First-principles data

ordered MgSe0.5Te0.5 (space group I-42d, #122) was studied in r2SCANh, where its computed min. direct gap equals 3.499 eV.